Computed values

According to r2SCAN with HSE06 band edges, O-site N in ZnCdMg2O4 [#121] has an emission FWHM at room temperature for hole capture in charge state -1 of 0.47 eV.
At the r2SCAN level, the (010) surface of TlMoO2(PO4) [Fddd] (ending in 2 O over 4 O) shows an occupied surface-state energy referenced to the valence band top of 0.17 eV and a tensile surface stress τ averaged over in-plane directions of 0.2 N/m.
According to r2SCAN+rVV10, the (021) face of orthorhombic NiTa2Se5 (terminated by Se over Se, Ta, Ni and Se) has a surface formation energy of 0.36 J/m².
According to r2SCAN, a dilute P solute in C54 TiGe2 [Fddd] (remark: it replaces Ge; with a chemical potential of 0.0 eV for the replaced atom) has an enthalpy of solution from the pure element of -0.49 eV.
According to HSE06, a complex of Si-site Ga and a Li interstitial defect in quartz (SiO2) [#154] (remark: Ga_Si–Li_i(-2) can rearrange into a lower defect; the host may rearrange around Ga_Si–Li_i(-2); some electrons of Ga_Si–Li_i(-2) may be the host's own; Ga_Si–Li_i can rearrange into a lower defect; the host may rearrange around Li_i(-1)) has a binding energy of the complex (Ga_{Si} (q = -1) + Li_{i} (q = -1) -> (Ga_{Si}–Li_{i}) (q = -2), positive if bound) of 0.07 eV.
At the r2SCAN level, the (110) face of InPt2Pu2 [#127] (terminated by half a plane of In over Pu) shows a sphere-integrated magnetisation of the outermost plutonium atoms of 5.11 μB.
According to r2SCAN with HSE06 band edges, Cs-site Ba in CsSiP2O7F [#4] (growth conditions most conducive to defect formation) has a charge-state +1 formation energy (EF at the VB maximum) of -2.44 eV, a charge-state -1 formation energy (EF at the VB maximum) of 7.86 eV, a charge-state -2 formation energy (EF at the VB maximum) of 14.57 eV and a charge-state -3 formation energy (EF at the VB maximum) of 19.68 eV.
According to r2SCAN, a dilute solid solution of gallium in CsCl-type RuSi [#221] (remark: it replaces Si) has a solution enthalpy at the solid solubility limit of -0.11 eV and a ΔV of 1.3 Å³ per solute atom.
According to HSE06, a complex of C-site P and a N interstitial defect in 4H-SiC [#186] (remark: N_i can rearrange into a lower defect) has a binding energy of the complex (P_{C} (q = +1) + N_{i} (q = +1) -> (P_{C}–N_{i}) (q = +2), positive if bound) of -0.65 eV and a binding energy of the complex (P_{C} (q = +1) + N_{i} (q = -1) -> (P_{C}–N_{i}) (q = 0), positive if bound) of 0.55 eV.
According to r2SCAN, the (001) face of tetragonal Ta [#113] (terminated by half a plane of Ta over 11 Ta) has a tensile surface stress τ averaged over in-plane directions of 3.0 N/m.
At the r2SCAN on a learned potential's paths level, O migration by the vacancy mechanism in Ruddlesden-Popper Ba2SnO4 [I4/mmm] (charge: -2, path: the easiest that leads in all three directions) shows a 3D migration barrier of 2.09 eV.
According to HSE06, Y3SBr7 [#156] has a calculated monolayer energy gap of 4.64 eV.
According to r2SCAN, the (010) face of Rh2NiLa2 [#64] (terminated by La over Rh) has an electron work function of 2.61 eV.
According to r2SCAN with HSE06 band edges, a vacant Ba site in Cd2Cu2Ba2S5 [#12] (growth conditions most conducive to defect formation) (remark: further charges may be stable) has a formation energy with the Fermi level at midgap of 0.64 eV.
According to r2SCAN+rVV10, the (100) face of FeC6H2O4N2·2H2O [#2] (terminated by H (out of H2O) over HO (out of H2O) and O, from the bulk band edges) has an electron affinity of 3.97 eV.
At the r2SCAN level, a neutral vacant Se site in zinc-blende ZnSe (at the Se-rich extreme) shows an energy of formation of 3.99 eV.
At the r2SCAN with HSE06 band edges level, Si-site P in Cu2SiSe3 [#9] (growth conditions most conducive to defect formation) shows a formation energy with the Fermi level at midgap of 1.64 eV.
At the r2SCAN with HSE06 band edges level, interstitial Li in Y2(CO3)3 [I213] (remark: further charges may be stable) shows a zero-phonon energy for hole capture at a centre of charge 0 of 5.88 eV, a reorganisation energy λ for hole capture by a centre of charge 0 of 2.68 eV, a mean phonon energy Eph for capture of a hole by the 0 charge state of 98 meV, a classical NMP hole-capture barrier (initial charge state 0) of 0.95 eV, a PL peak position for radiative hole capture by the 0 charge state of 3.20 eV and an emission FWHM at room temperature for hole capture in charge state 0 of 1.23 eV.
At the HSE06 level, a randomly substituted solid solution of Al0.933Ru0.067P [#216] shows a calculated bandgap energy of 0.98 eV.
According to r2SCAN, a neutral Co vacancy in CrCoP [Pnma] (Co-rich) has an energy of formation of 0.94 eV.
At the r2SCAN+rVV10 level, the (001) face of SnZnCuAgTe4 [#82] (terminated by half a plane of Te over AgCu) shows an electron work function of 5.12 eV.
At the HSE06 level, the (010) face of thortveitite-type Ca2As2O7 (terminated by Ca over 2 O, from the bulk band edges) shows an IP of 7.12 eV.
At the CCSD(T) embedded in RPA+ level, migration of the C interstitial in ZrHfO4 (ordered ferroelectric, q = +4) (remark: this method missed its lab check) shows a migration energy Em parallel to [1 0 0] of 0.93 eV.
At the r2SCAN level, the (100) surface of NbSiP [P4/nmm] (ending in NbSiP over NbSiP) shows an electron work function of 4.58 eV.
According to r2SCAN+rVV10, the (1110) face of Be4CdTe5 [#119] (terminated by Te over CdBe4Te3) has a surface formation energy of 0.49 J/m².
According to r2SCAN with HSE06 band edges, a H interstitial defect in CuLiCO3 [#14] (growth conditions most conducive to defect formation) has a charge-state +1 formation energy (EF at the VB maximum) of 0.61 eV, a charge-state 0 formation energy (EF at the VB maximum) of 1.50 eV and a charge-state -1 formation energy (EF at the VB maximum) of 3.52 eV.
According to r2SCAN, a self-localized electron in half-Heusler CoHfSb (remark: no self-trapped carrier was found) has a stabilisation energy of the self-trapped state of 0.00 eV.
At the r2SCAN level, the (11-20) face of SnCuEr3S7 [#173] (terminated by half a plane of Cu2Sn2S2 over ErS2) (remark: 4f levels left out) shows an occupied surface-state energy referenced to the valence band top of 0.41 eV and a tensile surface stress τ averaged over in-plane directions of 0.0 N/m.
At the r2SCAN level, the (10-11) face of SrAs2O6 [#193] (terminated by O over O and As) shows a surface formation energy of 0.87 J/m².
At the r2SCAN+rVV10 level, the (10-10) face of Al2La2I [#194] (terminated by half a plane of La over Al2I) shows a tensile surface stress τ averaged over in-plane directions of 0.4 N/m.
According to r2SCAN+rVV10 with HSE06 band edges, Bi vacancy in BiIn3S4 [Cc] (in the growth that favours it most) (remark: further charges may be stable) has a formation energy with the Fermi level at midgap of 0.37 eV.
At the HSE06 level, a complex of a substitutional Pt dopant and the Si self-interstitial in diamond cubic Si [#227] (remark: Pt_Si–Si_i(+1) has rearranged away from the named sites) shows a binding energy of the complex (Pt_{Si} (q = 0) + Si_{i} (q = +1) -> (Pt_{Si}–Si_{i}) (q = +1), positive if bound) of 3.23 eV.